Calculated properties

Crystal  Case  Method  Remark  Result
(2×1)-reconstructed Si(100) surface with each dimer atom capped by a single F  etch step (*Si)2SiF2 + Br2(g) → (*Si)SiBrF2 + *SiBr (Br2 breaking the Si-Si back bond; once the site has reacted with 1 F2), 1.18 nm² supercell  transition-state theory on rev-vdW-DF2//r²SCAN+rVV10  r2SCAN+rVV10 missed its lab check on barriers; a lower path may exist  log10 of the elementary-step rate per free surface site in s⁻¹ from the gas at p = 1 Torr and T = 25 °C -3.7; log10 of the elementary-step rate per free surface site in s⁻¹ from the gas at p = 1 Torr and T = 250 °C -1.3; log10 of the elementary-step rate per free surface site in s⁻¹ from the gas at p = 1 Torr and T = 600 °C 0.1; log10(k/s⁻¹) for barrier crossing from the adsorbed state at 25 °C 3.3; log10(k/s⁻¹) for barrier crossing from the adsorbed state at 250 °C 7.0; log10(k/s⁻¹) for barrier crossing from the adsorbed state at 600 °C 9.0
fluorinated bixbyite In2O3(111), with 3.4 F per nm²  ligand transfer F* + SiCl3(CH3) → Cl* + SiFCl2(CH3), which hands Cl to a top In atom (originally bonded to 3 O and 3 F), 1.78 nm² cell  transition-state theory on r²SCAN+rVV10  this method missed its lab check on barriers  log10 of the gas-surface reaction rate per open site in s⁻¹ at 1 Torr and 150 °C, gas phase as the initial state -4.0; log10 of the gas-surface reaction rate per open site in s⁻¹ at 1 Torr and 250 °C, gas phase as the initial state -3.2; log10 of the gas-surface reaction rate per open site in s⁻¹ at 1 Torr and 350 °C, gas phase as the initial state -2.6
(0001) face of β-Si₃N₄ bearing 6.0 NH₂ and 6.0 NH per 100 Å²  reaction N-H* + InCp → N-In* + CpH (first ligand exchange), 1.50 nm² surface cell  transition-state theory on HSE06-D3(BJ)//r²SCAN+rVV10 with a ωB97M-V cluster correction  r2SCAN+rVV10 missed its lab check on barriers  common logarithm of the reaction rate in s⁻¹ per open site under 1 Torr of reactant gas at 100 °C -9.2; common logarithm of the reaction rate in s⁻¹ per open site under 1 Torr of reactant gas at 200 °C -7.0; common logarithm of the reaction rate in s⁻¹ per open site under 1 Torr of reactant gas at 300 °C -5.6; common logarithm of the reaction rate in s⁻¹ per open site under 1 Torr of reactant gas at 400 °C -4.5; log10(k/s⁻¹) from the adsorbed state at 100 °C -4.3; log10(k/s⁻¹) from the adsorbed state at 200 °C -0.9
Si₀.₅Ge₀.₅(100), with OH on each dimer's Si and H on its Ge, on alternate sides of the row  reaction O-H* + InMe3 → O-InMe2* + CH4 (first ligand exchange), surface cell area 1.22 nm²  transition-state theory on ωB97M-V//r²SCAN+rVV10 with a CCSD(T) cluster correction  r2SCAN+rVV10 missed its lab check on barriers; one random arrangement of the alloy  common logarithm of the barrier-crossing frequency per free site, in s⁻¹, from the gas at 1 Torr and 100 °C 0.8; common logarithm of the barrier-crossing frequency per free site, in s⁻¹, from the gas at 1 Torr and 200 °C 0.5; common logarithm of the barrier-crossing frequency per free site, in s⁻¹, from the gas at 1 Torr and 300 °C 0.2; common logarithm of the barrier-crossing frequency per free site, in s⁻¹, from the gas at 1 Torr and 400 °C 0.1; log10(k/s⁻¹) from the adsorbed state at 100 °C 1.2; log10(k/s⁻¹) from the adsorbed state at 200 °C 3.6
SrTiO₃(001) (tetragonal phase, SrO termination, no adsorbates)  etch step CH3F(g) → CH3 (on 1 O) + F (on 2 Sr), with the surface's Ti-O parted (CH3F breaking its C-F bond), surface unit cell of 1.21 nm²  transition-state theory on ωB97M-V//r²SCAN+rVV10  not checked against measurements  log10 of the gas-surface reaction rate per open site in s⁻¹ at 1 Torr and 25 °C, gas phase as the initial state -27.4; log10 of the gas-surface reaction rate per open site in s⁻¹ at 1 Torr and 250 °C, gas phase as the initial state -14.6; log10 of the gas-surface reaction rate per open site in s⁻¹ at 1 Torr and 600 °C, gas phase as the initial state -7.6; log10(k/s⁻¹) from the adsorbed state at 25 °C -23.8; log10(k/s⁻¹) from the adsorbed state at 250 °C -8.4; log10(k/s⁻¹) from the adsorbed state at 600 °C -0.1
OH-terminated α-cristobalite SiO₂(101) with 4.9 OH nm⁻² as single silanols  reaction O-Ge(OEt)3* + H2O → O-Ge(OH)(OEt)2* + EtOH (co-reactant's ligand exchange; following O-H* + Ge(OEt)4 → O-Ge(OEt)3* + EtOH; the grafted Ge is bonded to one O of the surface), 1.63 nm² surface cell  transition-state theory on HSE06-D3(BJ)//r²SCAN+rVV10  r2SCAN+rVV10 missed its lab check on barriers; a higher saddle may lie on the way; the products lie above the transition state  common logarithm of the reaction rate in s⁻¹ per open site under 1 Torr of reactant gas at 100 °C -2.5; common logarithm of the reaction rate in s⁻¹ per open site under 1 Torr of reactant gas at 200 °C -1.9; common logarithm of the reaction rate in s⁻¹ per open site under 1 Torr of reactant gas at 300 °C -1.4; common logarithm of the reaction rate in s⁻¹ per open site under 1 Torr of reactant gas at 400 °C -1.1; log10(k/s⁻¹) from the adsorbed state at 100 °C -0.4; log10(k/s⁻¹) from the adsorbed state at 200 °C 2.1
Ge(110):F (1 F per top Ge)  etch step (*Ge)GeF3 + HF(g) → *GeH + GeF4(g) (HF breaking the last Ge-Ge back bond; once the site has reacted with 2 F2), 1.36 nm² supercell  transition-state theory on rev-vdW-DF2//r²SCAN+rVV10  r2SCAN+rVV10 missed its lab check on barriers  log10 of the elementary-step rate per free surface site in s⁻¹ from the gas at p = 1 Torr and T = 25 °C -26.1; log10 of the elementary-step rate per free surface site in s⁻¹ from the gas at p = 1 Torr and T = 250 °C -13.7; log10 of the elementary-step rate per free surface site in s⁻¹ from the gas at p = 1 Torr and T = 600 °C -7.0; log10(k/s⁻¹) for barrier crossing from the adsorbed state at 25 °C -19.6; log10(k/s⁻¹) for barrier crossing from the adsorbed state at 250 °C -6.2
otherwise H-covered Ge(001)-2×1  reaction H2O(g) → OH* + H* (dissociative adsorption; OH goes to the Sn atom and H to the Ge atom) at the two atoms of one dimer (bare Ge and bare Sn), 2.56 nm² cell  transition-state theory on RPBE//r²SCAN+rVV10  r2SCAN+rVV10 missed its lab check on barriers  common logarithm of the barrier-crossing frequency per free site, in s⁻¹, from the gas at 1 Torr and 300 °C -4.8; common logarithm of the barrier-crossing frequency per free site, in s⁻¹, from the gas at 1 Torr and 400 °C -3.7; common logarithm of the barrier-crossing frequency per free site, in s⁻¹, from the gas at 1 Torr and 500 °C -2.9
pristine (110) facet of InP  reaction Sb(CH3)3(g) → Sb(CH3)2* + CH3* (dissociative adsorption; Sb(CH3)2 goes to the P atom and CH3 to the In atom) at two bonded surface atoms (bare In and bare P), 1.47 nm² surface cell  transition-state theory on RPBE//r²SCAN+rVV10  r2SCAN+rVV10 missed its lab check on barriers; a higher saddle may lie on the way  common logarithm of the reaction rate in s⁻¹ per open site under 1 Torr of reactant gas at 400 °C -12.0; common logarithm of the reaction rate in s⁻¹ per open site under 1 Torr of reactant gas at 550 °C -9.6; common logarithm of the reaction rate in s⁻¹ per open site under 1 Torr of reactant gas at 700 °C -8.0; log10(k/s⁻¹) from the adsorbed state at 400 °C -1.4
fluorinated monoclinic ZrO2(-111), with 18.0 F per nm²  ligand transfer F* + BCl3 → Cl* + BFCl2, which hands Cl to a top Zr atom (originally bonded to 5 F and 3 O; already with 1 Cl in place of as many F), 1.33 nm² cell  transition-state theory on ωB97M-V//r²SCAN+rVV10  r2SCAN+rVV10 missed its lab check on barriers; a lower path may exist; a surface atom is also pulled from its site; the starting surface has a lower form; the surface is metastable, as it has a lower form  log10 of the gas-surface reaction rate per open site in s⁻¹ at 1 Torr and 150 °C, gas phase as the initial state -6.5; log10 of the gas-surface reaction rate per open site in s⁻¹ at 1 Torr and 250 °C, gas phase as the initial state -5.1; log10 of the gas-surface reaction rate per open site in s⁻¹ at 1 Torr and 350 °C, gas phase as the initial state -4.1; log10(k/s⁻¹) from the adsorbed state at 150 °C -0.7; log10(k/s⁻¹) from the adsorbed state at 250 °C 1.5; log10(k/s⁻¹) from the adsorbed state at 350 °C 3.1
bare ZnS(110) of the F4̄3m zinc-blende polymorph  etch step Br2(g) → Br (on 1 S) + Br (on 2 Zn) (Br2 breaking its Br-Br bond), surface unit cell of 1.22 nm²  transition-state theory on rev-vdW-DF2//r²SCAN+rVV10  not checked against measurements; a lower path may exist  log10 of the gas-surface reaction rate per open site in s⁻¹ at 1 Torr and 600 °C, gas phase as the initial state 4.0; log10(k/s⁻¹) from the adsorbed state at 25 °C 5.6; log10(k/s⁻¹) from the adsorbed state at 250 °C 8.7; log10(k/s⁻¹) from the adsorbed state at 600 °C 10.3
bare monoclinic WO3(001)  reaction H2O → OH* + H* (dissociative adsorption), 1.08 nm² cell  transition-state theory on rev-vdW-DF2//r²SCAN+rVV10  r2SCAN+rVV10 missed its lab check on barriers  common logarithm of the barrier-crossing frequency per free site, in s⁻¹, from the gas at 1 Torr and 200 °C 0.0; common logarithm of the barrier-crossing frequency per free site, in s⁻¹, from the gas at 1 Torr and 300 °C 0.3; common logarithm of the barrier-crossing frequency per free site, in s⁻¹, from the gas at 1 Torr and 400 °C 0.5; log10(k/s⁻¹) from the adsorbed state at 100 °C -2.4; log10(k/s⁻¹) from the adsorbed state at 200 °C 0.8; log10(k/s⁻¹) from the adsorbed state at 300 °C 2.8
pristine ZrN(100) surface  etch step CH3F(g) → CH3 (on 1 Zr) + F (on 1 Zr) (CH3F breaking its C-F bond), surface unit cell of 1.36 nm²  transition-state theory on r²SCAN+rVV10  not checked against measurements  log10 of the gas-surface reaction rate per open site in s⁻¹ at 1 Torr and 250 °C, gas phase as the initial state 4.5; log10 of the gas-surface reaction rate per open site in s⁻¹ at 1 Torr and 600 °C, gas phase as the initial state 4.3; log10(k/s⁻¹) from the adsorbed state at 25 °C 7.2; log10(k/s⁻¹) from the adsorbed state at 250 °C 9.8; log10(k/s⁻¹) from the adsorbed state at 600 °C 11.3
otherwise H-covered 4H-SiC(0001) with bilayer steps  reaction H(g) + SiH2Cl* → SiH2* + HCl(g) (abstraction by a radical) at a surface C atom at a step's edge, a neighbouring C bears H, 2.62 nm² cell  transition-state theory on ωB97M-V//r²SCAN+rVV10 with a CCSD(T) cluster correction  r2SCAN+rVV10 missed its lab check on barriers  common logarithm of the barrier-crossing frequency per free site, in s⁻¹, from the gas at 1 Torr and 1100 °C 2.9; common logarithm of the barrier-crossing frequency per free site, in s⁻¹, from the gas at 1 Torr and 1350 °C 3.4; common logarithm of the barrier-crossing frequency per free site, in s⁻¹, from the gas at 1 Torr and 1600 °C 3.7
unpassivated clean GaAs(110) surface  reaction CBr4(g) → CBr3* + Br* (dissociative adsorption; CBr3 goes to the As atom and Br to the Ga atom) at two top atoms that face each other across a trough (bare Ga and bare As), surface cell area 1.35 nm²  transition-state theory on RPBE//r²SCAN+rVV10  r2SCAN+rVV10 missed its lab check on barriers; a spin crossing wasn't calculated  common logarithm of the barrier-crossing frequency per free site, in s⁻¹, from the gas at 1 Torr and 400 °C -4.0; common logarithm of the barrier-crossing frequency per free site, in s⁻¹, from the gas at 1 Torr and 550 °C -2.9; common logarithm of the barrier-crossing frequency per free site, in s⁻¹, from the gas at 1 Torr and 700 °C -2.1
2×1 dimer-reconstructed diamond(100) surface, one F per dimer atom  etch step F(g) → F (on the site's own C), with the surface's C-C parted (the first reaction of F• near the C-C back bond of (*C)2(*CF)CF), surface unit cell of 1.01 nm²  transition-state theory on RPBE//r²SCAN+rVV10  r2SCAN+rVV10 missed its lab check on barriers; another bond may react more easily; semilocal DFT tends to lower or remove radicals' barriers  log10 of the gas-surface reaction rate per open site in s⁻¹ at 1 Torr and 25 °C, gas phase as the initial state -45.8; log10 of the gas-surface reaction rate per open site in s⁻¹ at 1 Torr and 250 °C, gas phase as the initial state -24.5; log10 of the gas-surface reaction rate per open site in s⁻¹ at 1 Torr and 600 °C, gas phase as the initial state -13.2
unpassivated clean GaN(10-10) surface  reaction NH3(g) → NH2* + H* (dissociative adsorption; NH2 goes to the B atom and H to the N atom) at two bonded surface atoms (bare B and bare N), surface cell area 1.32 nm²  transition-state theory on ωB97M-V//r²SCAN+rVV10  r2SCAN+rVV10 missed its lab check on barriers; a higher saddle may lie on the way  common logarithm of the barrier-crossing frequency per free site, in s⁻¹, from the gas at 1 Torr and 700 °C 1.3; common logarithm of the barrier-crossing frequency per free site, in s⁻¹, from the gas at 1 Torr and 900 °C 1.6; common logarithm of the barrier-crossing frequency per free site, in s⁻¹, from the gas at 1 Torr and 1100 °C 1.8
hydroxylated α-Al2O3(0001), with 15.3 bridging OH per nm²  reaction O-H* + SiBr4 → O-SiBr3* + HBr (first ligand exchange), 1.37 nm² cell  transition-state theory on r²SCAN+rVV10  this method missed its lab check on barriers  common logarithm of the reaction rate in s⁻¹ per open site under 1 Torr of reactant gas at 100 °C -6.5; common logarithm of the reaction rate in s⁻¹ per open site under 1 Torr of reactant gas at 200 °C -5.0; common logarithm of the reaction rate in s⁻¹ per open site under 1 Torr of reactant gas at 300 °C -3.9; common logarithm of the reaction rate in s⁻¹ per open site under 1 Torr of reactant gas at 400 °C -3.1; log10(k/s⁻¹) from the adsorbed state at 100 °C -0.8; log10(k/s⁻¹) from the adsorbed state at 200 °C 2.0
clean GaAs(110)  reaction PH3(g) → PH2* + H* (dissociative adsorption; PH2 goes to the Ga atom and H to the Sb atom) at two bonded surface atoms (bare Ga and bare Sb), 1.35 nm² cell  transition-state theory on RPBE//r²SCAN+rVV10  r2SCAN+rVV10 missed its lab check on barriers  common logarithm of the barrier-crossing frequency per free site, in s⁻¹, from the gas at 1 Torr and 400 °C -6.2; common logarithm of the barrier-crossing frequency per free site, in s⁻¹, from the gas at 1 Torr and 550 °C -4.5; common logarithm of the barrier-crossing frequency per free site, in s⁻¹, from the gas at 1 Torr and 700 °C -3.3
clean GaN(10-10) with one Mg atom substituted at the nearest same-type surface site not bonded to the reaction site  reaction Ga(CH3)3(g) → Ga(CH3)2* + CH3* (dissociative adsorption; Ga(CH3)2 goes to the N atom and CH3 to the Ga atom) at two bonded surface atoms (bare Ga and bare N), surface cell area 1.32 nm²  transition-state theory on RPBE//r²SCAN+rVV10  r2SCAN+rVV10 missed its lab check on barriers; a lower path may exist  common logarithm of the barrier-crossing frequency per free site, in s⁻¹, from the gas at 1 Torr and 1100 °C 0.5
β-ZrF4(100)  ligand transfer F* + GaCl3 → Cl* + GaFCl2, which hands Cl to a top Zr atom (originally bonded to 6 F), 1.54 nm² cell  transition-state theory on RPBE//r²SCAN+rVV10  r2SCAN+rVV10 missed its lab check on barriers; a higher saddle may lie on the way; the products lie above the transition state  log10 of the gas-surface reaction rate per open site in s⁻¹ at 1 Torr and 150 °C, gas phase as the initial state -9.1; log10 of the gas-surface reaction rate per open site in s⁻¹ at 1 Torr and 250 °C, gas phase as the initial state -7.4; log10 of the gas-surface reaction rate per open site in s⁻¹ at 1 Torr and 350 °C, gas phase as the initial state -6.2
clean Nb(110) surface  etch step CF4(g) → CF (on 3 Nb) + 3 F (each on 3 Nb) (CF4 breaking its C-F bond), surface unit cell of 1.23 nm²  transition-state theory on rev-vdW-DF2//r²SCAN+rVV10  not checked against measurements  log10 of the gas-surface reaction rate per open site in s⁻¹ at 1 Torr and 25 °C, gas phase as the initial state -9.2; log10 of the gas-surface reaction rate per open site in s⁻¹ at 1 Torr and 250 °C, gas phase as the initial state -3.7; log10 of the gas-surface reaction rate per open site in s⁻¹ at 1 Torr and 600 °C, gas phase as the initial state -0.6; log10(k/s⁻¹) from the adsorbed state at 25 °C -0.8